Computed values

CaCo2Si2 (I4/mmm), no spin
functional: DFT (r2SCAN)
ΔE_f: -0.55 eV per atom

ZrIrZn (Cmcm, #63)
functional: DFT (r2SCAN)
ΔE_f: -0.81 eV per atom

HfTa₂C₃ (P3̄m1, #164)
functional: DFT (r2SCAN)
ΔE_f: -0.85 eV per atom

Ca₄NdV₃O₁₃ (P3̄, #147)
functional: r2SCAN+U
ΔE_f: -3.08 eV per atom

Ir₁₁Pt₂HgSn₁₂Bi₂ (R3̄m, #166)
functional: DFT (r2SCAN)
ΔE_f: -0.26 eV per atom

Cu₂BeSiTe₄ (I4̄, #82)
functional: hybrid DFT (HSE06)
ΔE_f: -0.29 eV per atom

BiGaF₈ (C2/m, #12)
functional: HSE06+D3
ΔE_f: -2.10 eV per atom

Mn₂B (P4/nmm, #129)
functional: DFT (r2SCAN)
ΔE_f: -0.04 eV per atom
measured: Mn2B (tetragonal, I4/mcm): formation enthalpy = -91.6 kJ/mol (298 K)

TaMo2N4 (P63/mmc)
functional: DFT (r2SCAN)
ΔE_f: -0.50 eV per atom

V₇S₁₃ (P1̄, #2)
functional: r2SCAN+rVV10
ΔE_f: -1.08 eV per atom

Li₅W₃O₁₁(OH) (P1̄, #2)
functional: DFT (r2SCAN)
ΔE_f: -2.28 eV per atom

InP (P4₂/mnm, #136)
functional: DFT-PBEsol
ΔE_f: -0.14 eV per atom
measured: InP (F-43m): formation enthalpy = -88.7 kJ/mol (298 K)

calcite-type InBO₃
functional: DFT (r2SCAN)
ΔE_f: -2.29 eV per atom

LaAcO₃ (P3m1, #156)
functional: r2SCAN+rVV10
ΔE_f: -3.69 eV per atom

Ca₃RuO₆ (R3̄, #148)
functional: DFT (r2SCAN)
ΔE_f: -2.41 eV per atom

CrVO4-type GaPO₄ (Cmcm, #63)
functional: DFT (r2SCAN)
ΔE_f: -2.28 eV per atom
measured: GaPO4 (trigonal, P3121): formation enthalpy = -1413 kJ/mol

Y₉CN₅F₆ (Cm, #8)
functional: DFT (r2SCAN)
ΔE_f: -2.71 eV per atom

Ba₃CaU₄Pt₈ (Cmm2, #35)
functional: DFT (r2SCAN)
ΔE_f: -0.85 eV per atom

Hf₂Zr₂WC₅ (C2/m, #12)
functional: DFT (r2SCAN)
ΔE_f: -0.81 eV per atom

HfBi (P4/nmm, #129)
functional: optB86b-vdW
ΔE_f: -0.19 eV per atom

MgV₂B₆ (R3̄m, #166)
functional: DFT (r2SCAN)
ΔE_f: -0.60 eV per atom

Ag₅Ga₆O₁₂ (Pmmn, #59)
functional: DFT (r2SCAN)
ΔE_f: -1.42 eV per atom

CaYNi4 (F-43m)
functional: DFT (r2SCAN)
ΔE_f: -0.24 eV per atom

Rh₂HfSn (I4/mmm, #139)
functional: DFT (r2SCAN)
ΔE_f: -0.81 eV per atom